Simulation summary

When Ti2N2O in Cc is calculated with DFT (PBE) (remark: doubtful), the electron effective mass m* is 1.60 mₑ.
We ran PBEsol+D3 on Mg2ZnO3 in C2/m, no. 12 (remark: doubtful: it includes the strain energy of another functional's geometry) and found that its E_f is -2.37 eV per atom.
When a (110)-oriented Fe2CoNi surface in P4/mmm, no. 123 (6.2-Å-thick slab) is calculated with revPBE, the density of states N(E) averaged over approximately EF ± 0.2 eV is 0.824 states/eV per atom, the spin polarisation near the Fermi level is -52.13 % and the maximum atom-resolved spin moment is 3.065 μ_B.
When gamma TiAl is calculated with r2SCAN meta-GGA, the density of states N(E) averaged over approximately EF ± 0.4 eV is 0.794 states/eV per atom.